Sc2ZrGa3 (Cmmm) by DFT (r2SCAN) → unscreened intraband plasma energy 3.93 eV, lowest unscreened intraband plasma energy over electric-field directions 3.41 eV, lowest volume plasmon energy Ep 14.80 eV, plasmonic quality factor −ε1/ε2 at 633 nm 0.06, total solar absorptance of an opaque surface 41 %, daylight transmittance of a 10 nm film 19 %
ordered Mg0.5Zn0.5Ir2Ga (P4/mmm) by DFT (r2SCAN) → interband ε2 at 0.5 eV 44, interband ε2 at 0.75 eV 18, interband ε2 at 1 eV 8.7, interband ε2 at 1.25 eV 6.4, interband ε2 at 1.5 eV 6.4, interband ε2 at 2 eV 12
VRu2Pd (P4/mmm) by DFT (r2SCAN) → bulk resistivity times mean free path along the axis where the product is largest 7.84 ×10⁻¹⁶ Ω m²
RbSrTaO4 (P21/m) by hybrid DFT (HSE06) → calculated direct gap Eg^dir 5.55 eV, calculated band gap with SOC 5.53 eV, calculated spin-orbit-corrected direct band-gap energy 5.54 eV
Li2InI3 (C2/m) by r2SCAN+rVV10 → number of 5s electrons per indium atom in filled states 1.9, centroid of the occupied In 5s PDOS (E_VBM = 0) -2.60 eV, number of 5p electrons per indium atom in filled states 1.0, number of 5p electrons per iodine atom in filled states 5.5, centroid of the occupied I 5p PDOS (E_VBM = 0) -1.86 eV
SrHg2F8 (I422) by hybrid DFT (HSE06) → calculated direct gap Eg^dir 2.37 eV, calculated band gap with SOC 2.27 eV
SiAs (Cmc21) by r2SCAN+rVV10 → electron effective mass along the b axis 0.30 m_e, electron m* (∥ a) 0.44 m_e, electron effective mass along c 0.55 m_e
PtS2 (Pbca) by r2SCAN+rVV10 → first-neighbor distance r(S–S) 2.13 Å, nearest-neighbour bond length d(Pt–S) 2.30 Å
RbK2NpBr6 (P21/c) by r2SCAN+U → average Bader charge of Rb 0.85 e, average Bader charge of K 0.87 e, average Bader charge of Np 2.00 e, average Bader charge of Br -0.77 e
CeFeBr6 (P-31m) by r2SCAN+U+rVV10 → E above hull 43 meV/atom, mass density 4.41 g/cm3
KNaRuF6 (P-31c) by DFT (r2SCAN) → electron band mass 47.00 m_e
Y2IrGa8 (P4/mmm) by DFT (r2SCAN) → incompressibility 88 GPa
TlNdTe2 (R-3m) by r2SCAN+rVV10 shifted to the HSE06 gap (remark: 4f levels left out) → calculated E_onset − Eg 1.27 eV, direct optical absorption onset E_onset at 10 μm⁻¹ 2.77 eV, α at 589 nm (direct transitions only) 0.083 per μm, ideal PCE at 0.5 μm absorber thickness (direct transitions only) 6.0 %
TcSO6F (P21/c) by r2SCAN+rVV10 → zz component of the Tc electric-field-gradient tensor in its principal axis system 8.79 ×10²¹ V/m², ηQ(Tc) 0.18, magnitude of the Tc quadrupole coupling constant 27.4 MHz, highest zero-field quadrupole resonance frequency of the Tc nuclei 4.56 MHz, zz component of the S electric-field-gradient tensor in its principal axis system 7.22 ×10²¹ V/m², ηQ(S) 0.06
CrCo4Ni (P4/mmm) by DFT (r2SCAN) → incompressibility 216 GPa
Sr2AuIn6 (P-3m1) by DFT (r2SCAN) → spectral width of the indefinite-permittivity range 0.00 eV, average interband dielectric loss factor ε″ over the 800–2500 nm band 50
Nb3Te4 (P63/m) by r2SCAN+rVV10 → average interband dielectric loss factor ε″ over the 800–2500 nm band 8.5
KCePo2 (R-3m) by r2SCAN+rVV10 → zz component of the K electric-field-gradient tensor in its principal axis system -0.57 ×10²¹ V/m², ηQ(K) 0.00, magnitude of the K quadrupole coupling constant 0.835 MHz, highest zero-field quadrupole resonance frequency of the K nuclei 0.417 MHz, zz component of the Po electric-field-gradient tensor in its principal axis system 0.80 ×10²¹ V/m², ηQ(Po) 0.11
YIr4In (F-43m) by DFT (r2SCAN) → lightness in the CIE L*a*b* color space 87, a* (CIELAB colour) -2, CIELAB b* 10, CIELAB chroma C* 11
TlNpSn2Cl8 (P-1) by r2SCAN+rVV10 → hole mass mh at 22 degrees from [1−10] 23 m_e, hole effective mass mh* at 16° from [001] 36 m_e
CoNiAs (Pnma) by DFT (r2SCAN) → nearest-neighbour bond length d(Co–As) 2.21 Å, nearest-neighbour bond length d(Ni–As) 2.37 Å
Mg2CoGe2 (C2/m) by DFT (r2SCAN) → shear modulus μ 42.0 GPa, elastic modulus 107 GPa, Poisson coefficient 0.28, mass density 5.02 g/cm3, bulk modulus (K) 79.5 GPa, A^U 0.77
RbBaTaS4 (Pnma) by r2SCAN+rVV10 → electron effective mass for density of states calculations 3.8 m_e, effective density of states in the conduction band at 300 K 1.8e+20 cm⁻³, energy difference between the first and second conduction bands 0.00 eV, hole mass 1.1 m_e, m*_DOS,h 1.4 m_e, effective density of states in the valence band at 300 K 4.3e+19 cm⁻³
Ag4Sn2Se5 (R-3m) by r2SCAN+rVV10 → average QTAIM atomic volume of Ag 22.1 Å³, average QTAIM atomic volume of Sn 22.2 Å³, average QTAIM atomic volume of Se 28.0 Å³